Computed values

Li4GaBSb2 in R-3m, 1 + 1 superlattice / DFT-PBE / formation energy 0.00 eV/atom
WSSe, 2D slab / PBE+D3(BJ) / formation energy -0.65 eV/atom
tetragonal Ru₂ZnGe in P4/mmm / DFT-r2SCAN / formation energy -0.12 eV/atom
tetragonal Nb₂CN in P4/nmm / DFT-PBE (remark: doubtful: it includes the strain energy of another functional's geometry) / formation energy -0.83 eV/atom
orthorhombic SnPbCSi in Pmm2, periodic 3/3 multilayer / DFT-r2SCAN / formation energy 0.85 eV/atom
tulameenite (FePt₂Cu) / MACE-MPA-0 (machine-learned potential) (remark: not the ground state) / formation energy -0.18 eV/atom
orthorhombic ZrTiMo₂N₄ in Pmm2, periodic 2/2 multilayer / DFT (LDA) / formation energy -1.33 eV/atom
tetragonal InBSb₂ in P4̄m2 / r²SCAN+D3(BJ) (remark: doubtful: it includes the strain energy of another functional's geometry) / formation energy 0.31 eV/atom
monoclinic Nb₂Mo₄IrPt in Pm / DFT (LDA) / formation energy -0.23 eV/atom
hexagonal TaInS₂ in P6̄m2 / revPBE / formation energy -0.82 eV/atom
Y2Ir2MgAl in Pmma, 2 + 2 superlattice / DFT-PBE / formation energy -0.64 eV/atom
tetragonal Zr₂NiPtGe₂ in P4̄m2, periodic 2/2 multilayer / DFT-PBEsol / formation energy -0.92 eV/atom
trigonal MnCdAsI in P3m1 / DFT-PBEsol (remark: doubtful: it includes the strain energy of another functional's geometry) / formation energy -0.08 eV/atom
hexagonal NiPd in P6̄m2, periodic 1/1 multilayer / DFT-PBE / formation energy 0.09 eV/atom
monoclinic HfSnCl₈ in P2, periodic 1/1 multilayer / DFT-r2SCAN (remark: doubtful: it includes the strain energy of another functional's geometry) / formation energy -1.60 eV/atom
orthorhombic Li₄Hf₂TaV in Pmm2, periodic 1/1 multilayer / DFT-PBE (remark: doubtful: it includes the strain energy of another functional's geometry) / formation energy 0.40 eV/atom